Computed values

N<sub>O</sub>-B<sub>Mg</sub> in MgO (magnesium oxide) (Fm-3m, no. 225) (q = +1, S = 1/2, approximate Cs symmetry) was studied in PBEsol on HSE06 geometries (remark: this charge is never the stable one), where its total spin-up minus spin-down population of the B atoms equals -0.01 electrons, its total spin-up minus spin-down population of the Mg atoms equals 0.03 electrons, its total spin-up minus spin-down population of the N atoms equals 0.59 electrons and its total spin-up minus spin-down population of the O atoms equals 0.39 electrons.
Within harmonic transition-state theory on rev-vdW-DF2, the reaction Ru(Me-amd)2(CO)2* → Ru(CH3NC(CH3)NCH2)(Me-amd)(CO)2* + H* on Ru(10-15) precovered with 10.6 B per nm² (1.69 nm² cell, Me-amd: N,N'-dimethylacetamidinate) (remark: this method missed its lab check on clean surfaces' barriers; the surface itself rearranges; a bond is so stretched that an adsorbate may be little more than its pieces; the barrier may be far too high, as the path may not begin at the reactant's lowest pose; the search may have missed a lower arrangement of the layer; may be too fast, as any rise to the separated fragments isn't counted) is found to have a decadic logarithm of the forward rate coefficient in s⁻¹ at 200 °C of 5.9, a decadic logarithm of the forward rate coefficient in s⁻¹ at 300 °C of 6.9 and a decadic logarithm of the forward rate coefficient in s⁻¹ at 400 °C of 7.7.
The S<sub>O</sub> defect in rutile tin dioxide (spin state with total moment 0 μB for defect charge +2 and 1 μB for defect charge +1, metastable form of the defect at charge +2) was studied in r2SCAN (remark: one charge is never the lowest (negative U); from an extrapolated curve; such values missed their lab check), where its Franck–Condon energy E<sub>FC</sub> in final charge state +2, from the ground-state geometry of initial charge state +1 equals 3.53 eV and its Franck–Condon energy E<sub>FC</sub> in final charge state +1, from the ground-state geometry of initial charge state +2 equals 2.72 eV.
Within HSE06 on r2SCAN geometries, an O atom (bonded to 1 In, 1 Ga and 1 Zn; to 2 In, 1 Ga and 1 Zn without the defect; 3.01 Å from the defect) at an O vacancy holding one H (charge -1; as H on metal; the missing O was bonded to 2 In and 2 Zn; nearest metals Zn at 1.8 Å, Zn at 2.0 Å, In at 2.1 Å, In at 2.6 Å and Zn at 3.8 Å) in glassy InGaZnO<sub>4</sub> (remark: such values missed their lab check; a learned potential made the glass; it may ionize in a larger cell; metals trap two of the electrons, and in HSE06 such forms are almost never as stable as charge +1) is found to have an oxygen-17 quadrupolar coupling C_Q of 5.04 MHz.